Mg_4 on clean Ta-terminated θ-TaN(0001), most favorable adsorption geometry found, cluster unreacted with the surface by RPBE (remark: the same calculation in r2SCAN+rVV10 missed its lab check) -> binding energy per atom against isolated adatoms (positive if bound) -0.08 eV, energy to detach one atom as an isolated adatom -0.15 eV, energy per atom relative to the bulk metal -0.52 eV, binding energy per atom against free atoms (positive if bound) 1.85 eV, energy to split into adsorbed clusters of 2 and 2 atoms -0.08 eV
Bi4/4H-SiC(0001):H (one H on each top-layer Si), most favorable adsorption geometry found, cluster unreacted with the surface by HSE06+D3(BJ)//r2SCAN+rVV10 (remark: the same calculation in r2SCAN+rVV10 missed its lab check; rests on an intact structure that is metastable against reacting with the surface) -> binding energy per atom against isolated adatoms (positive if bound) 1.97 eV
Zn_3 cluster on monolayer MoSe2, most favorable adsorption geometry found, cluster unreacted with the surface by r2SCAN+rVV10 (remark: this method missed its lab check) -> binding energy per atom against isolated adatoms (positive if bound) 0.27 eV, energy to detach one atom as an isolated adatom 0.58 eV, energy per atom relative to the bulk metal 1.22 eV, binding energy per atom against free atoms (positive if bound) 0.47 eV
a 4-atom Ru cluster on bare monoclinic WO3(001), lowest form found, unreacted with the surface by rev-vdW-DF2 (remark: the same calculation in r2SCAN+rVV10 missed its lab check; the flat form isn't level) -> binding energy per atom against isolated adatoms (positive if bound) 1.29 eV, energy per atom relative to the bulk metal 2.27 eV, binding energy per atom against free atoms (positive if bound) 4.89 eV, energy to split into adsorbed clusters of 2 and 2 atoms 2.13 eV
a 4-atom Zn cluster on Ta(110), lowest form found, unreacted with the surface by PBEsol (remark: the same calculation in r2SCAN+rVV10 missed its lab check) -> binding energy per atom against isolated adatoms (positive if bound) 0.10 eV, energy to detach one atom as an isolated adatom 0.15 eV, energy per atom relative to the bulk metal -0.31 eV, binding energy per atom against free atoms (positive if bound) 1.90 eV, energy to split into adsorbed clusters of 2 and 2 atoms 0.20 eV
Al_2 on TiN(111):F, with F in all sites of the next N layer, most favorable adsorption geometry found, cluster unreacted with the surface by r2SCAN+rVV10 (remark: this method missed its lab check; the intact adatom is only metastable; rests on an intact structure that is metastable against reacting with the surface; an idealized termination) -> binding energy per atom against isolated adatoms (positive if bound) 0.09 eV, energy to detach one atom as an isolated adatom 0.18 eV
Mg3/Rh(111), most favorable adsorption geometry found, cluster unreacted with the surface by RPBE (remark: the same calculation in r2SCAN+rVV10 missed its lab check) -> binding energy per atom against isolated adatoms (positive if bound) 0.01 eV, energy to detach one atom as an isolated adatom 0.06 eV, energy per atom relative to the bulk metal -0.76 eV, binding energy per atom against free atoms (positive if bound) 2.09 eV
a 4-atom Pd cluster on Al(111), lowest form found, unreacted with the surface by PBEsol (remark: the same calculation in r2SCAN+rVV10 missed its lab check; a larger cell may hold a lower, longer shape; rests on an intact structure that is metastable against reacting with the surface) -> binding energy per atom against isolated adatoms (positive if bound) 0.20 eV, energy to detach one atom as an isolated adatom 0.29 eV, energy per atom relative to the bulk metal -0.43 eV, binding energy per atom against free atoms (positive if bound) 4.87 eV, energy to split into adsorbed clusters of 2 and 2 atoms 0.43 eV
Nb_5 cluster on α-cristobalite SiO2(101) functionalized with F at 4.9 per nm², most favorable adsorption geometry found, cluster unreacted with the surface by PBEsol (remark: the same calculation in r2SCAN+rVV10 missed its lab check; rests on an intact structure that is metastable against reacting with the surface) -> binding energy per atom against isolated adatoms (positive if bound) 4.37 eV, energy to detach one atom as an isolated adatom 5.74 eV, energy per atom relative to the bulk metal 2.92 eV, energy to split into adsorbed clusters of 3 and 2 atoms 5.38 eV
Ti3 supported on H-capped Si(111), with a single H atom per top-layer Si atom, minimum-energy geometry found, adsorbate–surface reaction allowed by PBEsol (remark: the same calculation in r2SCAN+rVV10 missed its lab check; it reacts with the surface, and a lower structure may well be missing) -> binding energy per atom against isolated adatoms (positive if bound) 0.92 eV
2-atom rhenium nucleus on the clean InP(110) surface, minimum-energy geometry found, adsorbate–surface reaction allowed by PBEsol (remark: the same calculation in r2SCAN+rVV10 missed its lab check; may include a change of the surface itself; an atom lies within the surface; it reacts with the surface, and a lower structure may well be missing) -> binding energy per atom against isolated adatoms (positive if bound) 1.13 eV, energy per atom relative to the bulk metal 2.03 eV, binding energy per atom against free atoms (positive if bound) 6.76 eV
2-atom magnesium nucleus on the clean GaAs(110) surface, most favorable adsorption geometry found, cluster unreacted with the surface by PBEsol (remark: the same calculation in r2SCAN+rVV10 missed its lab check) -> binding energy per atom against isolated adatoms (positive if bound) -0.13 eV, energy to detach one atom as an isolated adatom -0.27 eV, energy per atom relative to the bulk metal 0.33 eV, binding energy per atom against free atoms (positive if bound) 1.39 eV
In4/Ir(111), most favorable adsorption geometry found, cluster unreacted with the surface by RPBE (remark: the same calculation in r2SCAN+rVV10 missed its lab check; a larger cell may hold a lower, longer shape) -> binding energy per atom against isolated adatoms (positive if bound) -0.01 eV, energy to detach one atom as an isolated adatom -0.03 eV, binding energy per atom against free atoms (positive if bound) 2.81 eV, energy to split into adsorbed clusters of 2 and 2 atoms -0.01 eV
Co_2 cluster on monolayer MoTe2, most favorable adsorption geometry found, cluster unreacted with the surface by PBEsol (remark: the same calculation in r2SCAN+rVV10 missed its lab check; an atom lies within the surface; includes the cost of raising sunken adatoms to the surface; a much lower form may have been missed; rests on an intact structure that is metastable against reacting with the surface; a cluster changed between flat and heaped in this method; the flat form isn't level) -> binding energy per atom against isolated adatoms (positive if bound) -0.50 eV, energy to detach one atom as an isolated adatom -1.00 eV